First-principles data

When Ge2SnSiO8 in Pm, monoclinic (biaxial ε_∥ = -1%, (001) plane) is calculated with HSE06@PBE, the theoretical band gap is 3.75 eV.
When PbTiO2Se in P4/mmm, tetragonal is calculated with DFT (LDA), the theoretical band gap is 0.00 eV.
When BaSr2Zn3O6 in C2, monoclinic is calculated with DFT (LDA), the theoretical band gap is 2.33 eV.
We ran DFT-PBE on ScInSe3 in I-4m2, tetragonal ((001) in-plane biaxial strain of +3%, no out-of-plane cell relaxation) and found that its theoretical band gap is 0.17 eV.
We ran optB88-vdW on InAlPSb in Pmm2 and found that its theoretical band gap is 0.17 eV.
When a two-dimensional (2D) nanosheet of GeSnSe4 is calculated with HSE06+D3(BJ), the theoretical band gap is 0.92 eV.
When Ca4PSbO in Amm2 (Amm2 order with 67% unlike pairs) is calculated with HSE06@PBE, the theoretical band gap is 1.88 eV.
We ran DFT-HSE06 on HfZrGeTiO8 in I-4 (on the lattice of HfZrGeSiO8) and found that its theoretical band gap is 5.08 eV.
We ran GFN1-xTB (tight binding) on rutile TiO2 in P4_2/mnm, tetragonal (biaxial ε_∥ = +1%, (001) plane) and found that its theoretical band gap is 1.52 eV. As measured, unstrained TiO2 (rutile, P42/mnm) has a band gap of 3.1 eV (nominal reported gap).
When LiScF4 in R-3m, rhombohedral (under 2.5 GPa pressure) is calculated with DFT-PBE, the theoretical band gap is 6.02 eV.
We ran DFT (LDA) on MgTiO3 in P4mm (at 10 GPa) and found that its theoretical band gap is 2.54 eV. In the lab, MgTiO3 (geikielite, R-3) at ambient pressure shows a band gap of 3.7 eV.
When WZ AlAs (using the GaAs cell parameters) is calculated with PBE+D4, the theoretical band gap is 1.75 eV. Experiment gives unstrained AlAs (cubic, F-43m) a band gap of 2.16 eV (indirect).